Simulation summary

YSc4GaN6 [#164] / r2SCAN meta-GGA / density 5.024 g/cm³ / mean distance to the nearest neighbour 2.253 Å / lattice constant a 3.215 Å / lattice constant c 15.60 Å / mean distance from the Ga site to its 6 nearest neighbours 2.196 Å
ordered K0.5Rb0.5MgSb [#99] / PBEsol+D3(BJ) / volume 31 Å³ per atom
ZnGa2S2Te2 [#5] / HSE06 hybrid DFT / calculated smallest direct gap 1.804 eV / shear modulus (Hill average) 24.23 GPa / Young's modulus (Hill average) 60.47 GPa / Poisson's ratio (Hill average) 0.248 / longitudinal speed of sound in a polycrystal 3.901 km/s / transverse speed of sound in a polycrystal 2.259 km/s
Zr2PtS4Se2 [#12] / r²SCAN+D3(BJ) (remark: doubtful) / mean electron mass 0.41 electron masses